| compound | symmetry | system | functional | remark | result |
|---|---|---|---|---|---|
| FeRh3Al2 | P4/mmm | - | GGA-PBEsol | - | enthalpy of formation -0.73 eV per atom |
| PbTi3O7 | P21/m | +3% [010] uniaxial strain, lateral dimensions fixed | r²SCAN | - | total energy per atom referenced to zero strain 9.545 meV atom⁻¹; longitudinal stress in uniaxial tension (+) or compression (−) 8.422 GPa |
| Sr4Se3 | R-3m | - | HSE | - | compression modulus 33 GPa |
| InGa3Al3Sb7 | R3m | - | GGA-PBEsol | doubtful: the gap is so narrow that the bands may be crossed or inverted | computed band gap 0.04 eV |